Relaxed structures from a DFT study of one Na atom on free-standing monolayer 1H-MoS2 with two S vacancies, one in each face and as close as they can be, at 6% biaxial tension

They can include metastable forms and reference structures, such as a clean host or a free molecule. Learned potentials proposed many of the starting structures, and made any amorphous part.

A slab (Mo27NaS52, net moment 1 μB), relaxed in r2SCAN+rVV10:
80
Lattice="15.1323 8.7367 0 -15.1323 8.7367 0 0 0 17" pbc="T T F"
S 1.658 2.85 6.397
S -5.039 2.918 6.399
S -1.66 2.911 6.37
S 5.035 2.907 6.409
S -10.088 5.834 6.401
S -6.722 5.833 6.4
S -3.36 5.835 6.396
S 0.008 5.82 6.401
S 3.363 5.81 6.404
S 6.727 5.822 6.405
S 10.095 5.828 6.402
S -11.836 8.748 6.397
S -8.42 8.744 6.404
S -5.044 8.747 6.403
S -1.677 8.741 6.401
S 1.69 8.736 6.4
S 5.053 8.732 6.403
S 8.422 8.742 6.403
S 11.82 8.744 6.398
S 3.373 11.646 6.396
S -6.727 11.652 6.405
S -3.351 11.66 6.403
S 0.007 11.65 6.399
S 6.731 11.651 6.401
S -1.65 14.601 6.398
S 1.69 14.58 6.37
Mo -1.64 1.021 7.842
Mo 0.064 15.542 7.842
Mo 1.633 0.943 7.905
Mo -6.72 3.889 7.899
Mo -3.357 3.892 7.89
Mo 0.008 3.857 7.889
Mo 3.356 3.865 7.907
Mo 6.721 3.881 7.907
Mo -11.788 6.815 7.889
Mo -8.408 6.802 7.9
Mo -5.039 6.802 7.901
Mo -1.677 6.796 7.898
Mo 1.687 6.791 7.9
Mo 5.045 6.789 7.904
Mo 8.416 6.797 7.902
Mo 11.79 6.807 7.891
Mo -10.107 9.711 7.907
Mo -6.731 9.711 7.904
Mo -3.357 9.717 7.902
Mo 0.008 9.71 7.899
Mo 3.371 9.708 7.901
Mo 6.736 9.708 7.902
Mo 10.106 9.721 7.899
Mo -5.039 12.627 7.902
Mo -1.661 12.628 7.898
Mo 1.692 12.621 7.89
Mo 5.047 12.623 7.898
S -5.033 2.921 9.392
S -1.653 2.872 9.383
S 1.644 2.852 9.402
S 5.036 2.908 9.405
S -10.097 5.836 9.39
S -6.722 5.831 9.399
S -3.356 5.826 9.397
S 0.006 5.812 9.39
S 3.359 5.814 9.403
S 6.729 5.826 9.403
S 10.104 5.834 9.394
S -11.841 8.735 9.403
S -8.418 8.739 9.403
S -5.042 8.744 9.402
S -1.675 8.739 9.399
S 1.689 8.736 9.399
S 5.052 8.735 9.402
S 8.426 8.742 9.399
S 11.864 8.759 9.373
S -6.723 11.652 9.403
S -3.349 11.663 9.399
S 0.013 11.655 9.392
S 3.367 11.654 9.397
S 6.73 11.654 9.399
S -1.615 14.632 9.372
S 1.661 14.605 9.383
Na 14.639 8.451 10.63

A slab (Mo27NaS52, net moment 1 μB), relaxed in r2SCAN+rVV10:
80
Lattice="15.1323 8.7367 0 -15.1323 8.7367 0 0 0 17" pbc="T T F"
S -6.727 5.823 6.032
S -3.366 5.822 6.034
S -0.001 5.829 6.041
S 3.364 5.819 6.034
S 6.724 5.823 6.032
S -11.806 8.725 6.021
S -8.412 8.733 6.028
S -5.048 8.737 6.032
S -1.688 8.747 6.03
S 1.685 8.747 6.03
S 5.046 8.736 6.031
S 8.41 8.732 6.028
S 11.803 8.724 6.023
S -10.093 11.642 6.034
S -6.73 11.646 6.029
S 6.728 11.646 6.029
S 10.091 11.642 6.035
S -3.365 11.659 6.028
S -0.002 11.665 6.031
S 3.362 11.659 6.027
S -5.037 14.561 6.034
S -1.654 14.604 6.021
S 1.653 14.605 6.02
S 5.035 14.561 6.033
S -1.668 2.849 6.054
S 1.664 2.843 6.055
Mo -3.37 3.878 7.534
Mo -0.002 3.868 7.524
Mo 3.367 3.875 7.534
Mo -8.411 6.794 7.53
Mo -5.047 6.795 7.535
Mo -1.693 6.806 7.532
Mo 1.69 6.806 7.532
Mo 5.044 6.794 7.535
Mo 8.408 6.794 7.53
Mo -13.43 9.633 7.532
Mo 13.425 9.642 7.533
Mo -10.091 9.697 7.529
Mo -6.732 9.705 7.53
Mo -3.368 9.719 7.53
Mo -0.001 9.72 7.528
Mo 3.365 9.718 7.53
Mo 6.729 9.704 7.53
Mo 10.089 9.696 7.53
Mo -8.409 12.615 7.53
Mo -5.047 12.619 7.529
Mo -1.681 12.633 7.529
Mo 1.679 12.632 7.528
Mo 5.044 12.618 7.528
Mo 8.407 12.615 7.531
Mo -3.339 15.535 7.528
Mo 0.001 15.546 7.531
Mo 3.338 15.535 7.527
S 1.667 2.845 9.016
S -1.671 2.851 9.018
S -6.731 5.822 9.03
S -3.366 5.823 9.032
S -0.001 5.838 9.018
S 3.363 5.821 9.032
S 6.728 5.822 9.03
S -11.802 8.721 9.035
S -8.413 8.732 9.031
S -5.049 8.741 9.031
S 5.046 8.74 9.031
S 8.41 8.732 9.031
S 11.799 8.721 9.037
S -1.688 8.752 9.027
S 1.685 8.751 9.027
S -10.089 11.64 9.025
S -6.729 11.647 9.03
S 6.726 11.646 9.03
S 10.086 11.641 9.025
S -3.364 11.66 9.03
S -0.001 11.664 9.024
S 3.362 11.66 9.029
S -5.036 14.561 9.024
S -1.657 14.604 9.036
S 1.657 14.604 9.035
S 5.034 14.561 9.023
Na 0.002 3.894 10.98

A slab (Mo27NaS52, net moment 1 μB), relaxed in r2SCAN+rVV10:
80
Lattice="15.1323 8.7367 0 -15.1323 8.7367 0 0 0 17" pbc="T T F"
S -5.036 2.908 6.04
S -1.666 2.886 6.022
S 1.669 2.875 6.031
S 5.042 2.917 6.036
S -10.071 5.833 6.041
S -6.713 5.823 6.035
S -3.356 5.823 6.033
S 0 5.81 6.041
S 3.357 5.823 6.032
S 6.714 5.828 6.033
S 10.075 5.835 6.044
S -8.404 8.739 6.036
S -5.044 8.737 6.035
S -1.681 8.733 6.036
S 1.677 8.733 6.037
S 5.038 8.739 6.035
S 8.399 8.736 6.035
S 11.784 8.736 6.029
S -11.801 8.752 6.049
S -3.376 11.649 6.034
S 6.733 11.65 6.036
S -6.732 11.652 6.034
S 3.37 11.655 6.037
S -1.7 14.586 6.035
S -0.004 11.652 6.051
S 1.685 14.598 6.051
Mo -1.725 0.998 7.535
Mo 1.68 0.999 7.526
Mo -6.715 3.882 7.536
Mo -3.355 3.884 7.535
Mo -0.004 3.852 7.533
Mo 3.358 3.887 7.532
Mo 6.719 3.888 7.534
Mo -11.745 6.811 7.544
Mo -8.391 6.796 7.538
Mo -5.035 6.794 7.535
Mo -1.682 6.791 7.536
Mo 1.681 6.789 7.536
Mo 5.034 6.795 7.535
Mo 8.389 6.799 7.537
Mo 11.756 6.818 7.542
Mo -10.083 9.717 7.536
Mo -6.726 9.71 7.535
Mo -3.366 9.707 7.536
Mo -0.003 9.693 7.541
Mo 3.361 9.71 7.536
Mo 6.724 9.708 7.536
Mo 10.081 9.704 7.538
Mo -5.056 12.622 7.536
Mo -1.708 12.619 7.534
Mo 1.694 12.623 7.535
Mo 5.057 12.625 7.537
Mo -0.033 15.481 7.528
S -5.035 2.91 9.032
S -1.664 2.887 9.046
S 1.668 2.87 9.03
S 5.04 2.918 9.03
S -10.065 5.83 9.036
S -6.71 5.823 9.037
S -3.356 5.822 9.037
S 0 5.807 9.028
S 3.358 5.82 9.036
S 6.711 5.826 9.037
S 10.069 5.832 9.031
S -8.403 8.741 9.036
S -5.044 8.736 9.035
S -1.686 8.728 9.036
S 1.681 8.728 9.035
S 5.039 8.738 9.035
S 8.397 8.737 9.039
S 11.784 8.742 9.045
S -11.804 8.762 9.019
S -3.378 11.648 9.036
S -0.004 11.644 9.023
S 6.734 11.649 9.036
S -6.734 11.652 9.035
S 3.371 11.654 9.035
S -1.701 14.591 9.043
S 1.685 14.603 9.032
Na 0.009 13.583 10.978

A slab (Mo27NaS52, net moment 1 μB), relaxed in r2SCAN+rVV10:
80
Lattice="15.1323 8.7367 0 -15.1323 8.7367 0 0 0 17" pbc="T T F"
S -5.037 2.907 6.409
S -1.66 2.851 6.397
S 1.658 2.911 6.369
S 5.037 2.919 6.398
S -10.097 5.828 6.401
S -6.729 5.822 6.405
S -3.365 5.811 6.404
S -0.01 5.82 6.401
S 3.358 5.835 6.395
S 6.72 5.833 6.4
S 10.086 5.834 6.4
S -11.821 8.745 6.397
S -8.424 8.742 6.402
S -5.055 8.733 6.403
S -1.692 8.736 6.4
S 1.675 8.741 6.4
S 5.041 8.747 6.403
S 8.417 8.744 6.404
S 11.833 8.748 6.397
S -3.375 11.647 6.395
S -6.734 11.651 6.4
S -0.01 11.651 6.398
S 3.349 11.66 6.402
S 6.725 11.652 6.405
S -1.693 14.58 6.369
S 1.648 14.601 6.397
Mo 1.64 1.021 7.841
Mo -0.066 15.542 7.841
Mo -1.637 0.944 7.905
Mo -6.724 3.881 7.906
Mo -3.359 3.866 7.907
Mo -0.01 3.858 7.889
Mo 3.354 3.892 7.89
Mo 6.717 3.89 7.899
Mo -11.792 6.807 7.89
Mo -8.418 6.797 7.901
Mo -5.047 6.79 7.904
Mo -1.689 6.792 7.9
Mo 1.675 6.796 7.898
Mo 5.037 6.803 7.9
Mo 8.405 6.802 7.9
Mo 11.785 6.815 7.889
Mo -10.108 9.721 7.898
Mo -6.738 9.708 7.902
Mo -3.373 9.709 7.9
Mo -0.011 9.71 7.899
Mo 3.355 9.717 7.902
Mo 6.728 9.711 7.904
Mo 10.104 9.711 7.907
Mo -5.049 12.623 7.898
Mo -1.694 12.621 7.89
Mo 1.659 12.629 7.898
Mo 5.036 12.627 7.901
S -5.038 2.908 9.405
S -1.647 2.853 9.403
S 1.651 2.873 9.382
S 5.031 2.921 9.391
S -10.106 5.834 9.393
S -6.731 5.826 9.403
S -3.362 5.814 9.403
S -0.008 5.812 9.389
S 3.354 5.827 9.397
S 6.72 5.831 9.399
S 10.094 5.836 9.389
S -8.428 8.742 9.398
S -5.054 8.736 9.401
S -1.691 8.736 9.399
S 1.672 8.739 9.398
S 5.039 8.744 9.401
S 8.415 8.739 9.403
S 11.837 8.735 9.403
S -11.865 8.759 9.372
S -6.733 11.654 9.398
S -3.37 11.654 9.397
S -0.015 11.655 9.391
S 3.347 11.663 9.398
S 6.721 11.652 9.403
S -1.663 14.606 9.382
S 1.613 14.632 9.372
Na 0.491 17.185 10.631

A slab (Mo27NaS52, net moment 1 μB), relaxed in r2SCAN+rVV10:
80
Lattice="15.1323 8.7367 0 -15.1323 8.7367 0 0 0 17" pbc="T T F"
S -3.327 6.065 6.648
S 8.21 8.583 6.649
S 1.706 2.976 6.696
S -1.698 3.167 6.677
S 6.645 5.738 6.707
S -6.652 5.761 6.71
S 3.352 5.85 6.712
S 0.027 5.949 6.716
S 11.53 8.613 6.674
S -11.629 8.651 6.65
S -8.337 8.674 6.699
S 5.013 8.709 6.715
S -5.035 8.771 6.711
S -1.648 8.846 6.706
S 1.697 8.788 6.708
S -10.111 11.605 6.731
S -6.761 11.606 6.706
S -3.384 11.642 6.709
S 3.441 11.619 6.705
S 6.81 11.612 6.713
S 0.03 11.685 6.729
S -5.139 14.473 6.719
S -1.734 14.517 6.702
S 1.81 14.487 6.671
S 5.135 14.506 6.714
S 10.292 11.526 6.754
Mo 3.353 3.926 8.221
Mo 0.04 4.013 8.196
Mo -3.272 4.273 8.205
Mo -11.684 6.749 8.2
Mo -8.32 6.742 8.208
Mo 8.286 6.702 8.215
Mo -5.014 6.845 8.213
Mo 5.013 6.766 8.221
Mo -1.661 6.944 8.213
Mo 1.703 6.87 8.218
Mo 9.79 9.43 8.207
Mo -10.01 9.615 8.204
Mo -6.719 9.688 8.214
Mo -3.354 9.744 8.219
Mo 3.378 9.709 8.218
Mo 6.692 9.653 8.216
Mo -13.067 9.803 8.189
Mo 0.031 9.764 8.22
Mo 12.145 10.456 8.175
Mo -8.44 12.559 8.217
Mo -5.093 12.558 8.216
Mo -1.718 12.606 8.222
Mo 1.787 12.587 8.215
Mo 5.128 12.57 8.211
Mo 8.504 12.56 8.207
Mo 0.098 15.149 8.218
Mo -3.457 15.431 8.194
S 10.295 11.526 9.642
S 1.668 2.95 9.719
S -1.69 3.129 9.713
S 6.65 5.737 9.729
S -10.002 5.775 9.698
S -6.654 5.758 9.708
S 3.348 5.849 9.73
S 0.023 5.933 9.703
S 11.574 8.624 9.715
S -11.644 8.66 9.737
S -8.345 8.672 9.718
S 5.015 8.713 9.722
S -5.039 8.768 9.719
S -1.649 8.84 9.729
S 1.697 8.787 9.73
S -10.109 11.596 9.699
S -6.76 11.604 9.725
S -3.389 11.643 9.729
S 3.445 11.624 9.724
S 6.814 11.618 9.709
S 0.034 11.685 9.709
S -5.127 14.483 9.699
S -1.738 14.543 9.728
S 1.818 14.494 9.746
S -3.325 6.059 9.774
S 8.218 8.584 9.778
Na -0.581 0.434 10.352

A slab (Mo27NaS52, net moment 1 μB), relaxed in r2SCAN+rVV10:
80
Lattice="15.1323 8.7367 0 -15.1323 8.7367 0 0 0 17" pbc="T T F"
S 1.684 3.076 6.812
S -1.689 3.198 6.806
S 6.606 5.744 6.832
S 9.897 5.715 6.833
S -6.615 5.76 6.837
S 3.329 5.92 6.828
S -3.302 6.101 6.778
S 8.242 8.586 6.782
S 11.571 8.621 6.827
S -11.627 8.658 6.812
S -8.342 8.661 6.828
S 5.051 8.711 6.841
S -5.064 8.756 6.841
S -1.631 8.917 6.837
S 1.681 8.866 6.837
S -6.855 11.587 6.832
S -3.576 11.582 6.782
S 3.632 11.564 6.778
S 6.906 11.603 6.838
S -1.882 14.448 6.827
S 1.925 14.413 6.806
S -4.797 2.799 6.887
S 4.974 2.872 6.869
S -9.93 5.758 6.852
S 0.021 5.996 6.852
S 0.025 11.921 6.887
Mo 2.143 1.238 8.35
Mo -2.958 1.758 8.317
Mo -6.568 3.83 8.341
Mo 6.632 3.83 8.347
Mo 0.039 4.045 8.328
Mo 3.317 4.009 8.346
Mo -3.245 4.309 8.337
Mo -11.611 6.749 8.328
Mo -8.276 6.735 8.343
Mo 8.245 6.7 8.345
Mo 11.545 6.666 8.327
Mo -5.002 6.846 8.344
Mo 5.002 6.788 8.346
Mo 1.694 6.94 8.342
Mo -1.654 7.005 8.341
Mo 9.824 9.439 8.342
Mo -10.003 9.606 8.346
Mo -6.754 9.675 8.346
Mo -3.402 9.747 8.346
Mo 3.427 9.719 8.344
Mo 6.739 9.655 8.346
Mo 0.032 9.871 8.341
Mo -5.209 12.528 8.344
Mo -2.047 12.526 8.341
Mo 2.108 12.509 8.337
Mo 5.239 12.539 8.342
Mo 0.042 14.033 8.317
S -4.792 2.803 9.78
S 4.973 2.872 9.823
S -1.68 3.167 9.849
S 9.907 5.72 9.846
S -9.94 5.761 9.824
S -6.616 5.758 9.848
S 0.019 5.986 9.824
S 11.606 8.627 9.843
S -1.628 8.916 9.848
S 1.678 8.866 9.848
S 6.907 11.607 9.848
S 0.031 11.923 9.78
S 1.902 14.436 9.848
S -1.859 14.475 9.843
S 1.673 3.075 9.871
S 6.608 5.745 9.86
S 3.326 5.921 9.861
S -3.299 6.096 9.905
S -11.633 8.649 9.871
S 8.244 8.584 9.907
S -8.342 8.657 9.862
S 5.049 8.712 9.85
S -5.063 8.754 9.85
S -6.854 11.588 9.86
S -3.577 11.585 9.907
S 3.629 11.57 9.905
Na -0.625 17.109 10.222
